Simulation summary

With WC, we obtain for Sc$_{2}$TeN (#123) a density of states within about 0.2 eV of the Fermi level of 0.376 states/eV per atom and a mean Fermi velocity of 5.883 10⁵ m/s.

Calculations on Ag$_{2}$NiAu (#123) (at 1.5 GPa) with r2SCAN meta-GGA (remark: doubtful: the average over energy may be far from the value at the Fermi level itself, and can even change the other way) yield a density of states within about 0.2 eV of the Fermi level of 0.586 states/eV per atom.

With HSE06 hybrid DFT, we obtain for MnCo$_{4}$In$_{3}$ (#166) (+1.5% biaxial strain in the (0001) plane, other dimensions held) a density of states within about 0.2 eV of the Fermi level of 0.511 states/eV per atom, a spin polarisation near the Fermi level of -55.86 % and a largest spin moment on one atom of 3.927 μB.

With optPBE-vdW, we obtain for BiHfO6Sr2 (P-1, #2) a density of states within about 0.2 eV of the Fermi level of 0.277 states/eV per atom.

With DFT (PBEsol), we obtain for In$_{2}$AgAu$_{3}$Sn$_{3}$ (#156) (+6.75% shear strain between [11-20] and [0001]) (remark: doubtful) a density of states within about 0.2 eV of the Fermi level of 0.320 states/eV per atom.

With TASK, we obtain for MgPd$_{6}$Ga (#123) a density of states within about 0.2 eV of the Fermi level of 0.852 states/eV per atom.

Calculations on VFeNi$_{2}$ (#123) (+1% biaxial strain in the (001) plane) with rev-vdW-DF2 (remark: doubtful) yield a density of states within about 0.2 eV of the Fermi level of 0.834 states/eV per atom, a mean Fermi velocity of 1.845 10⁵ m/s, a spin polarisation near the Fermi level of -86.57 % and a largest spin moment on one atom of 1.489 μB.

With TM, we obtain for purple plague (AuAl$_{2}$) (+2% uniaxial strain along [110], other dimensions held) a density of states within about 0.2 eV of the Fermi level of 0.306 states/eV per atom, a mean Fermi velocity of 10.74 10⁵ m/s, an energy relative to the unstrained cell of 3.424 meV/atom and a uniaxial stress, positive in tension of 3.163 GPa.

Calculations on AgCu (#11) (+0.75% uniaxial strain along [001]) with TM yield a density of states within about 0.2 eV of the Fermi level of 0.315 states/eV per atom.

With rMS-RPBEl, we obtain for ZrTiV$_{3}$Pt (#160) a density of states within about 0.2 eV of the Fermi level of 0.842 states/eV per atom.

With r2SCAN meta-GGA, we obtain for Co$_{2}$Pt$_{4}$AuCu (#99) (+3% biaxial strain in the (110) plane) a density of states within about 0.2 eV of the Fermi level of 0.727 states/eV per atom, a spin polarisation near the Fermi level of -50.14 %, a largest spin moment on one atom of 2.264 μB, an energy relative to the unstrained cell of 11.30 meV/atom and a mean in-plane stress, positive in tension of 3.838 GPa.

With HSE06 hybrid DFT, we obtain for MnNi$_{2}$Co$_{3}$ (#12) a density of states within about 0.2 eV of the Fermi level of 0.276 states/eV per atom, a spin polarisation near the Fermi level of -23.08 % and a largest spin moment on one atom of 3.727 μB.

With MS2, we obtain for VNi2Si (P21/m) a density of states within about 0.2 eV of the Fermi level of 0.625 states/eV per atom.

Calculations on Sn$_{2}$Te$_{3}$ (#166) with HSEsol yield a density of states within about 0.2 eV of the Fermi level of 0.283 states/eV per atom.

With r2SCAN meta-GGA, we obtain for MnAgF6 (R-3) (on the lattice of ReAgF6) a density of states within about 0.2 eV of the Fermi level of 1.016 states/eV per atom, a spin polarisation near the Fermi level of 11.34 % and a largest spin moment on one atom of 2.799 μB.

With DFT (PBEsol), we obtain for Mg$_{4}$Rh$_{2}$PtAu (#166) (+0.5% biaxial strain in the (0001) plane) a density of states within about 0.2 eV of the Fermi level of 0.182 states/eV per atom, an energy relative to the unstrained cell of 0.613 meV/atom and a mean in-plane stress, positive in tension of 1.346 GPa.

With r2SCAN meta-GGA, we obtain for ZnInPO (#26) (-2.25% uniaxial strain along [100], other dimensions held) a density of states within about 0.2 eV of the Fermi level of 0.050 states/eV per atom, an energy relative to the unstrained cell of 5.225 meV/atom and a uniaxial stress, positive in tension of -4.089 GPa.

Calculations on Nb$_{2}$C (diniobium carbide) (#164) with vdW-DF2 yield a density of states within about 0.2 eV of the Fermi level of 0.423 states/eV per atom and a mean Fermi velocity of 2.928 10⁵ m/s.

Calculations on ScRhPtSn (#119) (+4.5% biaxial strain in the (110) plane) with MVS yield a density of states within about 0.2 eV of the Fermi level of 0.476 states/eV per atom and a mean Fermi velocity of 2.671 10⁵ m/s.

Calculations on KCaNb$_{2}$O$_{6}$ (#65) with optB86b-vdW yield a density of states within about 0.2 eV of the Fermi level of 0.180 states/eV per atom.

Calculations on ordered Hf$_{0.5}$Ti$_{0.5}$S$_{0.5}$SeTe$_{0.5}$ (#6) (+4.5% shear strain between [001] and [010]) with r2SCAN+D3(BJ) (remark: doubtful: the cells may differ in a second way, such as a distortion that only some of them made, so their differences needn't come from the stated change) yield a density of states within about 0.2 eV of the Fermi level of 0.076 states/eV per atom and an energy relative to the unstrained cell of 5.775 meV/atom.

Calculations on TiRuAl$_{3}$ (#156) with MS-PBEl yield a density of states within about 0.2 eV of the Fermi level of 0.440 states/eV per atom.

With DFT (PBEsol), we obtain for SnSe (tin selenide) (#221) a density of states within about 0.2 eV of the Fermi level of 0.512 states/eV per atom.

Calculations on Ta$_{8}$Ru (#139) (+3% biaxial strain in the (100) plane, other dimensions held) with r2SCAN meta-GGA yield a density of states within about 0.2 eV of the Fermi level of 0.970 states/eV per atom, an energy relative to the unstrained cell of 44.67 meV/atom and a mean in-plane stress, positive in tension of 12.79 GPa.

Calculations on VCu$_{3}$ (#123) with WC yield a density of states within about 0.2 eV of the Fermi level of 0.742 states/eV per atom and a mean Fermi velocity of 3.638 10⁵ m/s.

With HSE06 hybrid DFT, we obtain for ordered Mo$_{0.5}$W$_{2.5}$Ta (#6) a density of states within about 0.2 eV of the Fermi level of 0.262 states/eV per atom.

Calculations on Rh$_{2}$AuGe (#225) (on the lattice of Rh2CuGe) with DFT (PBEsol) yield a density of states within about 0.2 eV of the Fermi level of 0.506 states/eV per atom, a mean Fermi velocity of 4.195 10⁵ m/s, a shear modulus (Hill average) of 36.10 GPa, a Young's modulus (Hill average) of 105.1 GPa, an elastic constant C11 of 440.6 GPa and an elastic constant C12 of 371.4 GPa.

Calculations on BiNi2GaO6 (R3) with DFT (PBEsol) yield a density of states within about 0.2 eV of the Fermi level of 0.324 states/eV per atom, a spin polarisation near the Fermi level of -35.97 %, a shear modulus (Hill average) of 61.54 GPa, a Young's modulus (Hill average) of 164.2 GPa, an elastic constant C11 of 292.7 GPa and an elastic constant C12 of 156.5 GPa.

Calculations on InAl$_{3}$N$_{3}$Sb (#8) with optB88-vdW yield a density of states within about 0.2 eV of the Fermi level of 0.225 states/eV per atom.

Calculations on Fe$_{3}$Al (triiron aluminide) (#139) (no spin) with LDA (VWN) yield a density of states within about 0.2 eV of the Fermi level of 2.139 states/eV per atom.

With r2SCAN meta-GGA, we obtain for MnPd$_{8}$ (#139) (-0.5% biaxial strain in the (110) plane) a density of states within about 0.2 eV of the Fermi level of 0.860 states/eV per atom, a spin polarisation near the Fermi level of -29.52 %, a largest spin moment on one atom of 4.258 μB, an energy relative to the unstrained cell of 0.415 meV/atom and a mean in-plane stress, positive in tension of -0.855 GPa.

With DFT (PBEsol), we obtain for WAl$_{2}$OF$_{5}$ (#107) (remark: doubtful: the average over energy may be far from the value at the Fermi level itself, and can even change the other way) a density of states within about 0.2 eV of the Fermi level of 0.581 states/eV per atom.